Calculated properties

[r2SCAN+rVV10] T-phase (P42/nmc) Hf₀.₅Zr₀.₅O₂ (110) film with 6 layers of metal ions and vacuum on both sides, indexed on a 3.6 × 3.6 × 5.2 Å cell, Hf and Zr in alternate planes, with 3 H2O taken up on each face per 26 Å² cell (remark: not checked against measurements; some molecules are loosely bound and turn easily; sensitive to the arrangement of H; the k-mesh can miss a band edge): depth of the bulk conduction band minimum below the higher of the two surface vacuum levels = 1.56 eV, electron affinity χ of the lower-E_vac face, referenced to the bulk conduction band minimum = 1.24 eV
[one-shot HSE06 on r2SCAN+rVV10 orbitals and geometries] a free-standing (101) film of 6 cation layers cut from tetragonal (P42/nmc) HfO2, indexed on a 3.6 × 3.6 × 5.2 Å cell, 1×2 cell, bare (remark: not checked against measurements; it may have no barrier to the lower form; only metastable; the k-mesh can miss a band edge): electron affinity E_vac − E_C (bulk E_C, avg. of both faces) = 1.95 eV
[one-shot HSE06 on r2SCAN+rVV10 orbitals and geometries] T-phase (P42/nmc) ZrO₂ (101) film with 8 layers of metal ions and vacuum on both sides, indexed on a 3.6 × 3.6 × 5.2 Å cell, with 4 × (O replaced by 2 F) on each face per 45 Å² cell (remark: not checked against measurements; it may have no barrier to the lower form; only metastable; the k-mesh can miss a band edge): depth of the bulk conduction band minimum below the higher of the two surface vacuum levels = 4.18 eV, electron affinity χ of the lower-E_vac face, referenced to the bulk conduction band minimum = 4.15 eV